r2SCAN+rVV10 gives MoBr4 (C2/m, monoclinic) a unit cell dimension a of 12.20 Å, a cell parameter along the b axis of 6.928 Å and a lattice parameter c of 8.613 Å.
r2SCAN meta-GGA gives Si substituting for Ge in Sc4Ge2O (I4/mmm) (1 in 10) a unit cell dimension a of 4.146 Å, a lattice parameter c of 14.71 Å, an average bond length at the dopant site (9 nearest neighbors) of 2.894 Å and a change in cell volume per atom of -0.161 %.